Relaxed structures from a DFT study of Cl on C's site at the C core of the basal 30° Shockley partial in SiC (P63mc)

They can include metastable forms and reference structures, such as a clean host or a free molecule. Learned potentials proposed many of the starting structures, and made any amorphous part.

The defect in the dipole's cell (C447ClSi448, charge +1), relaxed in r2SCAN:
896
Lattice="19.1785 -20.1684 -0.681 18.2296 20.1684 0.7312 0 0 12.3107" pbc="T T T"
Si 20.825 -2.199 0.127
C 15.416 -0.335 0.064
Si 11.803 0.272 0.104
C 17.264 -17.957 0.195
Si 20.823 -17.33 0.201
C 20.901 -5.354 0.238
Si 19.112 -4.73 0.224
C 19.059 -2.835 0.151
C 24.435 -2.8 0.181
Si 15.502 -2.225 0.179
Si 26.21 -2.137 0.195
C 15.549 -15.434 0.286
C 20.881 -15.44 0.252
Si 19.107 -14.808 0.262
C 19.139 -12.913 0.291
C 24.497 -12.922 0.316
Si 15.584 -12.29 0.323
Si 20.922 -12.288 0.293
C 15.594 -10.405 0.322
C 20.932 -10.397 0.302
Si 17.371 -9.774 0.3
Si 22.714 -9.761 0.324
C 17.365 -7.88 0.281
C 22.708 -7.86 0.316
Si 15.588 -7.265 0.295
Si 20.922 -7.244 0.282
C 15.569 -5.377 0.264
Si 13.793 -4.759 0.306
Si 24.476 -4.696 0.276
C 13.746 -2.863 0.251
C 13.805 -12.904 0.363
C 10.257 -10.39 0.426
C 26.288 -10.402 0.385
Si 12.038 -9.778 0.374
C 12.035 -7.894 0.353
Si 10.254 -7.292 0.418
Si 26.286 -7.211 0.392
C 10.25 -5.418 0.428
C 26.282 -5.3 0.358
Si 28.071 -9.766 0.452
C 28.067 -7.856 0.477
Si 8.479 -4.783 0.514
Si 29.894 -4.699 0.544
Si 10.233 -2.273 0.465
C 10.235 -0.481 0.451
C 31.672 -5.351 0.597
C 8.479 -2.905 0.57
C 29.939 -2.802 0.604
C 3.215 -2.844 0.671
Si 4.99 -2.222 0.663
Si 31.751 -2.192 0.691
C 5.058 -0.326 0.762
C 31.877 -0.297 0.838
Si 3.307 0.316 0.784
Si 8.662 0.263 0.768
Si 35.412 0.321 0.842
Si 30.14 0.344 0.911
C 3.415 2.205 0.881
C 8.816 2.142 1.021
C 30.2 2.242 1.025
Si 7.033 2.803 0.958
Si 33.734 2.845 0.963
C 7.079 4.695 1.003
Si 5.294 5.347 0.971
Si 7.109 7.864 1.044
Si 28.479 2.971 1.141
Si 10.699 5.299 1.128
Si 32.015 5.374 1.069
C 10.69 7.212 1.125
C 28.49 4.828 1.162
Si 26.71 5.42 1.239
C 26.708 7.298 1.231
Si 12.473 7.857 1.206
Si 28.487 7.903 1.171
C 12.464 9.755 1.216
Si 24.925 10.397 1.229
C 24.927 12.28 1.226
Si 12.472 12.924 1.249
C 25.001 2.253 1.313
Si 12.535 2.794 1.345
C 12.502 4.689 1.253
C 23.184 4.754 1.319
Si 16.082 5.352 1.324
Si 21.407 5.374 1.339
C 16.054 7.247 1.281
C 21.385 7.266 1.308
Si 17.83 7.878 1.302
Si 23.154 7.897 1.283
C 17.818 9.766 1.292
C 23.149 9.777 1.266
Si 14.249 10.392 1.262
Si 19.596 10.4 1.293
C 14.253 12.291 1.283
C 19.602 12.293 1.302
Si 17.825 12.916 1.31
Si 23.155 12.908 1.273
C 17.85 14.805 1.343
C 23.171 14.793 1.306
Si 16.077 15.438 1.341
Si 21.404 15.431 1.342
Si 25.078 0.353 1.434
C 14.355 2.19 1.411
C 19.712 2.216 1.422
Si 17.926 2.839 1.421
Si 23.227 2.866 1.368
C 17.869 4.727 1.354
C 16.128 17.334 1.403
Si 17.915 17.964 1.422
C 23.348 -0.297 1.522
Si 19.816 0.321 1.527
C 17.993 19.859 1.502
C 18.066 -0.322 1.564
Si 14.507 0.294 1.586
C 19.924 -17.958 1.725
Si 18.159 -17.328 1.742
C 16.399 -2.848 1.72
C 21.735 -2.823 1.689
Si 18.158 -2.211 1.676
Si 23.506 -2.181 1.685
C 12.776 -0.361 1.657
C 18.211 -15.439 1.795
Si 16.442 -14.806 1.824
Si 21.784 -14.81 1.801
C 21.815 -12.913 1.83
Si 18.25 -12.29 1.834
C 18.261 -10.402 1.838
Si 20.04 -9.768 1.838
C 14.703 -7.89 1.843
C 20.033 -7.872 1.822
Si 18.252 -7.255 1.813
C 18.231 -5.366 1.774
C 23.585 -5.335 1.817
Si 16.45 -4.742 1.786
Si 21.787 -4.718 1.771
C 27.208 -2.721 1.814
Si 12.852 -2.244 1.798
C 16.469 -12.913 1.854
Si 12.924 -12.278 1.912
Si 23.603 -12.29 1.853
C 12.929 -10.399 1.904
C 23.609 -10.395 1.87
Si 14.707 -9.778 1.865
Si 25.393 -9.758 1.915
C 25.389 -7.848 1.92
Si 12.926 -7.281 1.88
Si 23.6 -7.23 1.86
C 12.916 -5.403 1.86
Si 27.192 -4.654 1.903
Si 9.364 -9.778 1.974
C 9.362 -7.9 1.961
Si 7.588 -7.28 2.026
Si 28.966 -7.223 2.034
Si 11.142 -4.795 1.953
C 11.12 -2.926 1.966
C 7.594 -5.403 2.053
C 28.976 -5.318 2.051
Si 5.832 -4.751 2.113
Si 7.634 -2.243 2.146
Si 29.051 -2.159 2.144
Si 32.579 -4.722 2.161
C 5.859 -2.859 2.178
C 32.629 -2.825 2.229
Si 2.341 -2.208 2.223
Si 34.426 -2.201 2.269
C 7.711 -0.352 2.264
C 2.412 -0.313 2.303
Si 0.657 0.32 2.322
Si 5.971 0.299 2.315
Si 27.636 0.551 2.346
C 34.514 -0.306 2.369
Si 32.757 0.329 2.404
Si 4.327 2.83 2.44
C 29.273 -0.293 2.455
C 6.102 2.186 2.46
C 32.841 2.219 2.497
C 4.385 4.72 2.493
Si 9.781 2.733 2.627
Si 31.089 2.861 2.566
C 9.791 4.65 2.633
C 31.123 4.75 2.614
Si 7.998 5.314 2.566
C 8.007 7.224 2.588
C 27.62 2.37 2.704
Si 29.369 5.418 2.693
C 29.376 7.296 2.702
Si 9.792 7.852 2.655
C 9.787 9.756 2.68
Si 11.569 10.395 2.746
Si 25.853 2.918 2.823
C 25.828 4.792 2.796
Si 13.399 5.333 2.797
Si 24.055 5.397 2.843
C 13.376 7.233 2.759
C 18.722 7.257 2.848
C 24.043 7.283 2.82
Si 15.156 7.869 2.809
Si 20.495 7.885 2.844
Si 25.817 7.902 2.776
C 15.144 9.76 2.806
C 20.486 9.771 2.83
C 25.815 9.777 2.759
Si 16.926 10.396 2.829
Si 22.261 10.402 2.81
C 11.569 12.301 2.773
C 16.931 12.292 2.844
C 22.266 12.292 2.813
Si 15.151 12.916 2.832
Si 20.493 12.915 2.842
C 11.618 2.145 2.872
C 22.361 2.231 2.926
Si 15.249 2.826 2.94
Si 20.584 2.849 2.947
C 15.195 4.715 2.863
C 20.53 4.737 2.889
Si 18.75 5.363 2.885
C 15.176 14.808 2.864
C 20.514 14.802 2.874
Si 18.745 15.436 2.891
C 18.791 17.33 2.95
C 26.056 -0.247 2.988
Si 22.454 0.336 3.041
C 17.047 2.207 2.969
C 15.43 -0.335 3.127
C 20.709 -0.312 3.084
Si 17.17 0.312 3.085
C 19.058 -2.836 3.229
Si 20.823 -2.199 3.206
Si 11.815 0.258 3.16
C 17.264 -17.956 3.271
Si 20.824 -17.33 3.277
C 20.882 -15.44 3.33
Si 19.107 -14.808 3.339
C 15.573 -5.381 3.34
C 20.901 -5.354 3.317
Si 19.113 -4.731 3.301
C 13.76 -2.874 3.325
C 24.451 -2.787 3.258
Si 15.507 -2.224 3.25
Si 26.238 -2.117 3.279
C 15.549 -15.434 3.363
C 13.805 -12.905 3.44
C 19.139 -12.913 3.369
C 24.498 -12.922 3.394
Si 15.584 -12.291 3.4
Si 20.923 -12.288 3.37
C 15.594 -10.406 3.399
C 20.932 -10.398 3.38
Si 12.038 -9.78 3.45
Si 17.371 -9.774 3.378
Si 22.714 -9.762 3.402
C 12.035 -7.898 3.429
C 17.367 -7.882 3.358
C 22.708 -7.862 3.394
Si 15.589 -7.267 3.371
Si 20.922 -7.245 3.36
C 26.284 -5.3 3.434
Si 13.796 -4.765 3.376
Si 24.482 -4.689 3.353
C 10.257 -10.392 3.504
C 26.288 -10.403 3.463
Si 28.071 -9.767 3.529
Si 10.254 -7.297 3.487
Si 26.286 -7.21 3.468
C 10.249 -5.429 3.494
Si 10.243 -2.342 3.546
C 28.067 -7.856 3.554
Si 8.478 -4.793 3.587
Si 29.893 -4.7 3.626
C 31.671 -5.351 3.676
C 8.477 -2.918 3.652
C 3.212 -2.844 3.747
C 29.935 -2.803 3.694
Si 4.986 -2.219 3.734
Si 31.746 -2.187 3.776
C 10.241 -0.506 3.779
C 5.053 -0.324 3.824
C 31.857 -0.293 3.935
Si 3.307 0.315 3.853
Si 8.6 0.263 3.854
Si 35.414 0.322 3.918
Si 30.1 0.352 4.006
C 3.415 2.205 3.958
Si 7.031 2.804 4.032
Si 33.734 2.846 4.04
Si 5.294 5.346 4.047
C 8.816 2.137 4.099
C 30.203 2.24 4.109
C 7.079 4.695 4.082
Si 32.016 5.373 4.146
Si 7.109 7.863 4.121
Si 28.474 2.928 4.228
C 28.485 4.803 4.244
Si 10.7 5.301 4.2
C 10.691 7.213 4.203
Si 28.487 7.903 4.249
C 12.504 4.689 4.325
Si 26.712 5.414 4.317
C 26.709 7.294 4.308
Si 12.474 7.857 4.282
C 12.465 9.755 4.293
C 23.149 9.777 4.343
Si 14.249 10.392 4.339
Si 24.925 10.398 4.305
C 24.927 12.281 4.302
Si 12.472 12.924 4.326
Si 23.156 12.908 4.349
C 25 2.262 4.387
Si 12.541 2.796 4.405
Si 23.228 2.866 4.443
C 17.869 4.727 4.431
C 23.183 4.755 4.396
Si 16.082 5.352 4.399
Si 21.407 5.374 4.416
C 16.054 7.247 4.359
C 21.384 7.266 4.385
Si 17.83 7.878 4.38
Si 23.154 7.896 4.36
C 17.818 9.766 4.37
Si 19.596 10.399 4.37
C 14.253 12.291 4.36
C 19.602 12.293 4.379
Si 17.825 12.915 4.388
C 17.85 14.805 4.42
C 23.171 14.792 4.38
Si 16.078 15.438 4.418
Si 21.404 15.431 4.418
Si 25.117 0.37 4.495
C 14.361 2.19 4.483
C 19.713 2.216 4.501
Si 17.927 2.839 4.496
C 16.128 17.333 4.48
Si 17.915 17.964 4.499
C 18.067 -0.322 4.642
C 23.367 -0.288 4.583
Si 14.529 0.295 4.636
Si 19.816 0.321 4.606
C 17.993 19.859 4.578
C 12.814 -0.366 4.706
C 19.923 -17.959 4.802
Si 18.158 -17.328 4.82
Si 21.789 -4.717 4.848
C 16.401 -2.849 4.797
C 21.738 -2.82 4.764
Si 18.16 -2.211 4.754
Si 23.51 -2.173 4.758
C 18.211 -15.439 4.873
Si 16.442 -14.806 4.902
Si 21.783 -14.809 4.879
C 16.469 -12.913 4.932
C 21.815 -12.913 4.908
Si 18.25 -12.29 4.912
Si 23.603 -12.291 4.93
C 18.26 -10.402 4.916
C 23.61 -10.395 4.948
Si 14.709 -9.781 4.942
Si 20.04 -9.768 4.915
C 14.708 -7.895 4.92
C 20.033 -7.873 4.9
Si 18.252 -7.255 4.89
Si 23.6 -7.23 4.936
C 12.929 -5.42 4.935
C 18.232 -5.367 4.852
C 23.586 -5.335 4.891
Si 16.451 -4.743 4.861
C 27.199 -2.731 4.895
Si 12.87 -2.258 4.859
Si 12.924 -12.278 4.989
C 12.93 -10.4 4.982
Si 25.394 -9.758 4.992
C 9.361 -7.901 5.037
C 25.39 -7.847 4.997
Si 12.932 -7.291 4.954
Si 11.156 -4.833 5.008
Si 27.189 -4.657 4.981
C 11.155 -2.988 5.017
Si 9.364 -9.779 5.051
Si 7.586 -7.283 5.102
Si 28.965 -7.225 5.112
C 7.59 -5.406 5.13
C 28.973 -5.322 5.13
Si 5.827 -4.755 5.188
Si 32.581 -4.723 5.238
Si 7.613 -2.251 5.209
Si 29.022 -2.148 5.223
C 5.847 -2.865 5.252
C 32.634 -2.828 5.305
Si 2.34 -2.208 5.3
Si 34.429 -2.201 5.345
C 7.643 -0.357 5.328
C 2.412 -0.313 5.378
C 34.522 -0.306 5.444
Si 0.655 0.319 5.399
Si 5.932 0.301 5.38
C 29.161 -0.263 5.516
Si 32.769 0.331 5.473
C 6.097 2.187 5.536
Si 4.324 2.833 5.516
C 32.845 2.221 5.574
Si 31.093 2.863 5.64
C 4.384 4.721 5.571
Si 8 5.314 5.64
Si 9.793 2.739 5.69
C 9.795 4.651 5.708
C 31.125 4.752 5.691
C 8.007 7.223 5.665
Si 9.792 7.852 5.732
C 27.591 2.373 5.777
Si 29.37 5.42 5.763
C 13.376 7.233 5.836
C 29.377 7.297 5.777
C 9.787 9.755 5.758
C 25.814 9.776 5.836
Si 11.569 10.394 5.823
C 11.638 2.16 5.943
Si 25.838 2.929 5.898
C 15.195 4.715 5.94
C 25.822 4.799 5.876
Si 13.4 5.334 5.869
Si 24.052 5.4 5.92
C 18.722 7.256 5.925
C 24.041 7.284 5.897
Si 15.156 7.869 5.886
Si 20.495 7.885 5.922
Si 25.817 7.901 5.853
C 15.144 9.76 5.884
C 20.486 9.771 5.907
Si 16.926 10.395 5.906
Si 22.261 10.402 5.887
C 11.569 12.3 5.85
C 16.931 12.291 5.921
C 22.266 12.292 5.891
Si 15.152 12.915 5.909
Si 20.493 12.915 5.919
C 15.177 14.807 5.942
C 25.95 -0.285 6.044
C 17.048 2.206 6.046
C 22.365 2.23 6.004
Si 15.253 2.828 6.011
Si 20.585 2.848 6.025
C 20.531 4.737 5.967
Si 18.75 5.363 5.963
C 20.514 14.802 5.951
Si 18.744 15.436 5.969
C 18.789 17.33 6.028
Si 22.465 0.336 6.111
Si 27.591 0.555 6.14
C 10.228 -0.512 6.248
C 15.431 -0.338 6.196
C 20.716 -0.311 6.161
Si 11.851 0.276 6.156
Si 17.174 0.312 6.161
C 17.263 -17.957 6.35
C 19.06 -2.835 6.307
C 24.435 -2.8 6.337
Si 15.511 -2.227 6.326
Si 20.826 -2.199 6.283
Si 20.822 -17.329 6.354
C 15.549 -15.434 6.442
C 20.881 -15.44 6.407
Si 19.107 -14.807 6.417
C 19.139 -12.913 6.446
Si 20.922 -12.288 6.447
C 17.367 -7.881 6.436
Si 15.59 -7.267 6.448
Si 20.922 -7.244 6.437
C 15.574 -5.38 6.417
C 20.902 -5.354 6.394
Si 13.799 -4.767 6.448
Si 19.113 -4.73 6.379
Si 24.476 -4.696 6.431
C 13.758 -2.871 6.404
Si 26.211 -2.137 6.35
C 13.804 -12.904 6.519
C 24.499 -12.924 6.472
Si 15.584 -12.291 6.479
C 15.594 -10.407 6.477
C 20.932 -10.397 6.458
C 26.288 -10.403 6.541
Si 12.038 -9.781 6.527
Si 17.371 -9.775 6.455
Si 22.714 -9.761 6.479
C 12.036 -7.898 6.507
C 22.708 -7.861 6.472
Si 26.286 -7.211 6.547
C 26.282 -5.3 6.513
Si 10.243 -2.333 6.51
C 10.257 -10.391 6.582
Si 28.071 -9.767 6.607
C 28.067 -7.856 6.633
Si 10.253 -7.303 6.562
C 10.247 -5.432 6.562
Si 8.475 -4.794 6.656
Si 29.894 -4.698 6.699
C 8.48 -2.911 6.715
C 31.672 -5.351 6.753
C 3.21 -2.845 6.826
C 29.939 -2.802 6.759
Si 4.982 -2.224 6.808
Si 31.751 -2.192 6.846
Si 8.637 0.257 6.826
C 5.042 -0.328 6.899
Si 3.296 0.315 6.932
C 31.877 -0.297 6.994
Si 35.412 0.322 6.997
C 3.413 2.205 7.034
Si 30.14 0.344 7.066
Si 7.034 2.797 7.102
Si 33.734 2.845 7.118
Si 5.295 5.344 7.124
C 8.836 2.122 7.163
C 30.2 2.242 7.181
C 7.084 4.689 7.158
Si 32.015 5.374 7.225
Si 7.11 7.863 7.197
Si 28.479 2.972 7.296
C 28.49 4.828 7.318
Si 10.701 5.301 7.276
C 10.691 7.212 7.282
Si 28.487 7.902 7.327
C 12.506 4.695 7.404
Si 26.71 5.42 7.395
C 16.053 7.247 7.437
C 26.708 7.298 7.386
Si 12.474 7.856 7.36
Si 23.154 7.896 7.439
C 12.465 9.754 7.371
C 17.818 9.766 7.447
C 23.149 9.777 7.421
Si 14.249 10.391 7.417
Si 19.596 10.399 7.448
Si 24.925 10.395 7.382
C 14.253 12.291 7.438
C 24.926 12.278 7.379
Si 12.472 12.924 7.404
Si 23.154 12.906 7.426
C 25 2.253 7.469
Si 12.552 2.813 7.469
Si 23.227 2.866 7.524
C 17.868 4.727 7.509
C 23.184 4.754 7.475
Si 16.082 5.352 7.477
Si 21.407 5.374 7.495
C 21.384 7.265 7.463
Si 17.83 7.878 7.458
C 19.602 12.293 7.457
Si 17.825 12.915 7.465
C 17.85 14.805 7.498
C 23.169 14.791 7.458
Si 16.077 15.438 7.496
Si 21.402 15.43 7.495
Si 25.077 0.353 7.59
C 14.364 2.191 7.559
C 19.712 2.216 7.578
Si 17.926 2.839 7.574
C 16.127 17.334 7.559
Si 17.914 17.964 7.577
C 18.064 -0.321 7.721
C 23.348 -0.297 7.678
Si 14.547 0.299 7.699
Si 19.816 0.321 7.684
C 17.992 19.859 7.658
C 21.735 -2.823 7.845
Si 18.16 -2.211 7.832
Si 23.506 -2.181 7.841
C 12.791 -0.359 7.757
C 19.923 -17.958 7.88
Si 18.158 -17.328 7.897
C 18.23 -5.366 7.93
Si 16.449 -4.742 7.94
Si 21.787 -4.718 7.927
C 16.399 -2.847 7.876
Si 12.875 -2.259 7.936
C 18.211 -15.439 7.95
Si 16.442 -14.805 7.98
Si 21.782 -14.809 7.956
C 16.469 -12.913 8.01
C 21.815 -12.913 7.985
Si 18.25 -12.29 7.99
Si 23.603 -12.29 8.007
C 18.261 -10.402 7.994
C 23.61 -10.395 8.025
Si 14.708 -9.779 8.02
Si 20.04 -9.767 7.993
C 14.705 -7.891 7.998
C 20.033 -7.872 7.978
Si 12.93 -7.289 8.031
Si 18.252 -7.255 7.968
Si 23.6 -7.23 8.015
C 12.925 -5.408 8.011
C 23.585 -5.334 7.972
C 27.208 -2.721 7.97
Si 12.924 -12.277 8.069
C 12.929 -10.398 8.061
Si 9.365 -9.776 8.131
Si 25.393 -9.758 8.07
C 9.363 -7.893 8.118
C 25.389 -7.848 8.075
Si 11.157 -4.833 8.056
Si 27.192 -4.654 8.058
C 11.13 -2.939 8.06
Si 7.584 -7.287 8.178
Si 28.966 -7.223 8.189
C 7.587 -5.409 8.201
C 28.976 -5.318 8.206
Si 5.822 -4.756 8.264
Si 32.579 -4.722 8.316
C 5.856 -2.861 8.328
Si 7.622 -2.259 8.276
Si 29.051 -2.159 8.299
C 32.629 -2.825 8.385
Si 2.339 -2.208 8.378
Si 34.426 -2.201 8.425
C 7.691 -0.35 8.386
Si 5.928 0.297 8.435
C 2.411 -0.313 8.458
C 34.515 -0.306 8.524
Si 0.655 0.32 8.478
Si 27.636 0.551 8.502
C 29.273 -0.294 8.61
Si 32.757 0.329 8.559
C 6.1 2.184 8.61
Si 4.318 2.832 8.592
C 4.385 4.72 8.647
C 32.841 2.22 8.652
Si 31.089 2.861 8.722
Si 7.999 5.315 8.716
C 8.009 7.221 8.743
Si 9.781 2.735 8.761
C 9.797 4.641 8.786
C 31.123 4.75 8.77
Si 29.369 5.418 8.849
Si 9.793 7.853 8.81
C 9.787 9.755 8.836
C 27.62 2.37 8.859
C 13.376 7.234 8.915
C 29.376 7.296 8.858
Si 25.818 7.903 8.932
C 25.816 9.779 8.914
Si 11.57 10.394 8.901
C 11.569 12.3 8.928
C 11.655 2.169 9.031
Si 25.853 2.918 8.978
C 15.194 4.715 9.019
C 20.53 4.737 9.045
C 25.828 4.792 8.952
Si 13.401 5.337 8.952
Si 18.749 5.363 9.041
Si 24.055 5.398 8.998
C 18.722 7.256 9.003
C 24.043 7.283 8.975
Si 15.157 7.869 8.964
Si 20.495 7.885 9
C 15.144 9.76 8.962
C 20.486 9.771 8.985
Si 16.926 10.396 8.984
Si 22.261 10.402 8.965
C 16.931 12.292 8.999
C 22.266 12.292 8.969
Si 15.151 12.916 8.987
Si 20.492 12.914 8.997
C 15.176 14.808 9.019
C 20.514 14.802 9.03
Si 18.744 15.436 9.047
C 26.056 -0.247 9.143
C 17.045 2.206 9.125
C 22.36 2.231 9.082
Si 15.252 2.829 9.096
Si 20.583 2.849 9.103
C 18.79 17.33 9.106
C 20.707 -0.311 9.241
Si 17.167 0.312 9.242
Si 22.453 0.336 9.197
C 15.413 -0.331 9.283
Si 12.173 0.401 9.278
C 17.264 -17.956 9.427
Si 20.822 -17.329 9.432
C 19.057 -2.835 9.386
C 24.451 -2.787 9.414
Si 15.507 -2.224 9.406
Si 20.822 -2.199 9.362
Si 26.239 -2.117 9.434
C 15.549 -15.434 9.518
C 20.881 -15.44 9.485
Si 19.107 -14.807 9.494
C 19.139 -12.913 9.524
C 24.497 -12.92 9.549
Si 20.922 -12.287 9.525
C 20.932 -10.397 9.535
Si 17.371 -9.774 9.533
C 17.366 -7.88 9.513
C 22.707 -7.862 9.55
Si 15.589 -7.266 9.527
Si 20.921 -7.244 9.515
C 15.569 -5.378 9.496
C 20.9 -5.354 9.473
Si 13.793 -4.766 9.533
Si 19.111 -4.73 9.458
Si 24.482 -4.689 9.508
C 13.75 -2.867 9.48
Cl 10.233 -0.501 9.51
C 13.806 -12.904 9.596
Si 15.585 -12.29 9.556
C 15.594 -10.405 9.555
C 26.288 -10.403 9.618
Si 12.037 -9.777 9.606
Si 22.714 -9.761 9.557
C 12.034 -7.889 9.585
Si 10.255 -7.288 9.643
Si 26.286 -7.21 9.624
C 10.253 -5.386 9.649
C 26.284 -5.3 9.589
C 10.257 -10.388 9.66
Si 28.071 -9.766 9.684
C 28.067 -7.856 9.71
Si 8.443 -4.825 9.741
Si 10.254 -2.721 9.659
C 31.671 -5.351 9.831
Si 29.893 -4.7 9.781
C 8.46 -2.926 9.796
C 29.935 -2.803 9.849
C 3.213 -2.844 9.902
Si 4.987 -2.221 9.89
Si 31.746 -2.187 9.931
C 5.057 -0.323 9.977
Si 3.303 0.315 10.008
Si 8.303 0.387 10.005
C 31.857 -0.293 10.09
Si 35.414 0.322 10.074
C 3.414 2.205 10.112
Si 30.1 0.352 10.161
C 8.81 2.145 10.243
Si 6.997 2.835 10.187
Si 33.734 2.846 10.195
C 7.078 4.706 10.235
Si 5.287 5.353 10.202
C 30.203 2.24 10.265
Si 32.016 5.374 10.302
Si 7.11 7.864 10.276
Si 28.474 2.928 10.383
C 28.485 4.804 10.399
Si 10.698 5.302 10.361
C 10.69 7.212 10.358
Si 12.474 7.856 10.439
Si 28.487 7.905 10.405
C 12.465 9.754 10.449
C 25 2.262 10.543
C 12.505 4.702 10.486
Si 26.712 5.415 10.473
C 16.053 7.247 10.515
C 21.384 7.266 10.54
C 26.709 7.296 10.464
Si 17.83 7.878 10.536
Si 23.154 7.897 10.516
C 17.818 9.766 10.525
C 23.149 9.777 10.499
Si 14.249 10.392 10.495
Si 19.596 10.399 10.526
Si 24.925 10.398 10.461
C 14.252 12.291 10.516
C 19.602 12.293 10.535
C 24.928 12.282 10.458
Si 12.471 12.924 10.482
Si 17.825 12.915 10.543
Si 23.155 12.907 10.505
C 23.171 14.793 10.537
C 14.358 2.192 10.642
Si 12.547 2.828 10.601
Si 23.228 2.867 10.599
C 17.868 4.727 10.587
C 23.183 4.755 10.552
Si 16.081 5.352 10.557
Si 21.407 5.374 10.572
C 17.85 14.805 10.576
Si 16.078 15.438 10.574
Si 21.403 15.431 10.574
C 16.129 17.333 10.636
C 23.367 -0.289 10.738
Si 25.116 0.37 10.65
C 19.71 2.216 10.657
Si 17.925 2.838 10.655
Si 17.915 17.964 10.655
C 17.994 19.859 10.735
C 18.058 -0.321 10.801
Si 14.538 0.297 10.827
Si 19.811 0.321 10.763
C 21.738 -2.82 10.92
Si 18.156 -2.211 10.911
Si 23.51 -2.174 10.913
C 12.785 -0.347 10.881
C 19.924 -17.959 10.958
Si 18.158 -17.328 10.975
C 18.211 -15.439 11.028
Si 21.781 -14.808 11.034
Si 18.251 -7.254 11.046
C 18.228 -5.365 11.008
C 23.586 -5.335 11.046
Si 16.447 -4.741 11.019
Si 21.789 -4.716 11.003
C 16.394 -2.845 10.955
Si 12.869 -2.25 11.02
Si 16.442 -14.806 11.058
C 16.469 -12.913 11.087
C 21.815 -12.912 11.063
Si 12.924 -12.276 11.145
Si 18.25 -12.29 11.068
Si 23.602 -12.289 11.087
C 12.929 -10.396 11.137
C 18.26 -10.402 11.072
C 23.61 -10.394 11.103
Si 14.708 -9.778 11.098
Si 20.039 -9.767 11.071
Si 25.394 -9.758 11.148
C 14.705 -7.891 11.076
C 20.032 -7.872 11.056
Si 12.93 -7.287 11.115
Si 23.6 -7.229 11.091
C 12.925 -5.409 11.095
Si 27.189 -4.657 11.136
C 27.199 -2.731 11.051
Si 9.366 -9.773 11.207
C 9.365 -7.888 11.194
C 25.39 -7.847 11.152
Si 11.159 -4.829 11.208
C 11.139 -2.946 11.206
Si 7.585 -7.285 11.262
Si 28.965 -7.224 11.267
C 7.588 -5.406 11.293
C 28.973 -5.322 11.285
Si 5.823 -4.755 11.347
Si 32.581 -4.723 11.393
C 5.854 -2.862 11.406
Si 7.62 -2.254 11.386
Si 29.022 -2.148 11.378
C 32.634 -2.828 11.46
Si 2.343 -2.208 11.457
Si 34.429 -2.201 11.501
C 7.658 -0.356 11.51
C 2.418 -0.312 11.537
C 34.522 -0.306 11.599
Si 0.659 0.319 11.556
Si 5.918 0.304 11.554
Si 32.769 0.331 11.628
C 29.161 -0.263 11.671
C 6.094 2.191 11.692
C 32.845 2.221 11.73
Si 4.317 2.835 11.674
C 4.383 4.723 11.725
Si 31.093 2.863 11.796
C 31.125 4.752 11.846
Si 7.998 5.317 11.803
C 8.007 7.224 11.821
C 27.591 2.374 11.932
Si 9.79 2.737 11.88
C 9.79 4.649 11.862
Si 29.37 5.42 11.918
C 29.377 7.298 11.932
Si 9.792 7.853 11.889
C 9.787 9.756 11.913
C 25.822 4.799 12.031
Si 13.399 5.338 12.037
C 13.376 7.235 11.994
Si 15.157 7.87 12.042
Si 25.818 7.904 12.009
C 15.144 9.76 12.039
C 25.816 9.781 11.992
Si 11.569 10.394 11.979
Si 22.261 10.402 12.043
C 11.569 12.3 12.006
C 22.267 12.292 12.047
C 11.628 2.162 12.106
Si 25.838 2.929 12.053
C 15.193 4.715 12.097
C 20.531 4.737 12.122
Si 18.75 5.363 12.119
Si 24.052 5.401 12.075
C 18.723 7.256 12.081
C 24.042 7.286 12.053
Si 20.495 7.885 12.077
C 20.486 9.772 12.063
Si 16.926 10.396 12.062
C 16.931 12.291 12.077
Si 15.152 12.916 12.065
Si 20.493 12.915 12.075
C 15.177 14.807 12.097
C 20.515 14.803 12.108
Si 18.745 15.436 12.124
C 25.95 -0.285 12.199
C 17.043 2.206 12.204
C 22.364 2.23 12.159
Si 15.248 2.827 12.183
Si 20.585 2.848 12.18
C 18.792 17.331 12.184
C 20.715 -0.311 12.315
Si 17.165 0.312 12.325
Si 22.465 0.336 12.265
Si 27.59 0.555 12.295
